Calculated properties

Task: estimate the HSE06-D3(BJ)//r²SCAN+rVV10 result for the reaction H2O(g) → OH* + H* (dissociative adsorption) at two neighbouring atoms of a step's edge (bare Si and bare Si) on otherwise H-covered Si(001)-2×1 with unrebonded SB steps (4.73 nm² cell) (remark: r2SCAN+rVV10 missed its lab check on barriers; a lower path may exist; a spin crossing wasn't calculated).
Answer: surface reaction barrier from the adsorbed reactant, E_act 0.13 eV, E_TS relative to separated reactants -0.76 eV and E_a,rev 2.03 eV

Q: What does r²SCAN+rVV10 give for the reaction Zr-O-H* + Hf(NMe2)4 → Zr-O-Hf(NMe2)3* + HNMe2 (next cycle's ligand exchange; following O-H* + ZrCl4 → O-ZrCl3* + HCl and then O-ZrCl3* + H2O → O-ZrCl2(OH)* + HCl and then O-ZrCl2(OH)* + H2O → O-ZrCl(OH)2* + HCl and then O-ZrCl(OH)2* + H2O → O-Zr(OH)3* + HCl; the grafted Zr is bonded to one O and one OH of the surface) on α-cristobalite SiO2(101) with 4.9 single Si-OH groups per nm² (cell cross-section 1.63 nm² parallel to the surface) (remark: this method missed its lab check on barriers; a lower path may exist)?
A: The surface reaction barrier from the adsorbed reactant, E_act is 0.15 eV, the E_TS relative to separated reactants is -1.96 eV, the reverse reaction barrier relative to the adsorbed product state is 1.03 eV and the effective energy barrier including the desorption step (largest climb from any state to any later state) is 1.47 eV.

Task: estimate the rev-vdW-DF2//r²SCAN+rVV10 result for the reaction O-H* + Hf(NEtMe)4 → O-Hf(NEtMe)3* + HNEtMe (first ligand exchange) on hydroxylated α-Al2O3(0001), with 15.3 bridging OH per nm² (1.37 nm² cell) (remark: r2SCAN+rVV10 missed its lab check on barriers).
Answer: surface reaction barrier from the adsorbed reactant, E_act 0.42 eV, E_TS relative to separated reactants -0.63 eV and reverse reaction barrier relative to the adsorbed product state 0.01 eV

Task: estimate the HSE06-D3(BJ)//r²SCAN+rVV10 result for the reaction SnH2* → Sn* + H2(g) (elimination from an adsorbed fragment; the group's H leaves with one of its own H atoms) bridging the two atoms of one dimer (Ge and Ge) on otherwise bare Si(001)-2×1 with a single-atomic-layer Ge termination (cell cross-section 2.36 nm² parallel to the surface) (remark: not checked against measurements; the surface rearranged as it relaxed).
Answer: E_act, measured from the start of the reaction coordinate 0.91 eV and reverse reaction barrier relative to the adsorbed product state 0.70 eV

Q: What does r²SCAN+rVV10 give for the reaction [C2H3O2]* + Ru(PhEt)(Et-chd) → [C2H3O2]Ru(PhEt)* + Et-chd (Ru(PhEt)(Et-chd) = (1-ethyl-1,4-cyclohexadiene)(ethylbenzene)ruthenium) at a full inhibitor layer of acetic acid (bound by AcOH → C2H3O2* + ½ H2; 5.6 per nm²) on pristine (100) surface of TiN (cell footprint 1.78 nm²) (remark: not checked against measurements; from a constrained structure, not a true saddle; its electronic state is in doubt)?
A: The E_TS − E_IS, with the adsorbed state as initial state (IS) is 5.23 eV.

Q: What does r²SCAN+rVV10 give for the reaction butanal → C4H7O* + H* (by C-H scission) on amorphous WO3, OH coverage 4.1 nm⁻² (native WOx model) (cell footprint 1.46 nm²) (remark: this method missed its lab check on barriers; a higher saddle may lie on the way; an unconfirmed saddle; its electronic state is in doubt; one patch of a glass that a learned potential made)?
A: The E_TS − E_IS, with the adsorbed state as initial state (IS) is 2.33 eV and the E_TS relative to the separated reactants is 1.25 eV.

Q: What does r²SCAN+rVV10 give for the reaction N-H* + SiMe3(NMe2) → N-SiMe3* + HNMe2 (SiMe3(NMe2) = (dimethylamino)trimethylsilane) on Si3N4 (amorphous, 4.3 F and 4.3 NH per nm² of surface) (cell footprint 1.16 nm²) (remark: this method missed its lab check on barriers; its edge-sharing tetrahedra may be unusually reactive; one patch of a glass that a learned potential made; the slab has a lower form)?
A: The E_TS − E_IS, with the adsorbed state as initial state (IS) is 1.15 eV and the E_TS relative to the separated reactants is 0.39 eV.

Q: What does RPBE//r²SCAN+rVV10 give for the reaction Ru(EtCp)2 → Ru(EtCp)* + EtCp* (Ru(EtCp)2 = bis(ethylcyclopentadienyl)ruthenium) on bare (0001) face of cobalt (cell footprint 0.84 nm²) (remark: r2SCAN+rVV10 missed its lab check on barriers; a higher saddle may lie on the way; a lower, reacted state exists; crowded by its periodic images)?
A: The E_TS − E_IS, with the adsorbed state as initial state (IS) is 1.22 eV.

Task: estimate the RPBE//r²SCAN+rVV10 result for the reaction MoOCl4 → MoOCl3* + Cl* on pristine NiSi(010) in the Pnma setting, where b is the smallest lattice parameter (cell footprint 1.13 nm²) (remark: r2SCAN+rVV10 missed its lab check on barriers; a structure isn't fully relaxed; the path was followed in a higher electronic state; the slab has a lower form).
Answer: E_TS − E_IS, with the adsorbed state as initial state (IS) 0.12 eV and E_TS relative to the separated reactants -2.06 eV

Task: estimate the PBE0-D3(BJ) on r²SCAN+rVV10 geometries result for the reaction Zr-O + H2O → Zr-OH + H-O of one molecule with one Zr-O bond in ZrSiO4 (amorphous) (one bond selected for low product energy, r = 2.02 Å, CN(attacked Zr) = 6 O, CN(leaving O) = 3 Zr, angles to the bond at the leaving atom 92° and 159°) (remark: barely checked against measurements; a learned potential made the glass; other bonds change too; probably about 0.2 eV too low, to judge by coupled cluster on molecules; the search is unsure in glasses with a metal; includes the molecule's move from another atom, where it may react more easily; the attacked bond doesn't fully break; a higher saddle may lie on the way).
Answer: E_a (from the molecule's lowest state next to the bond) 1.82 eV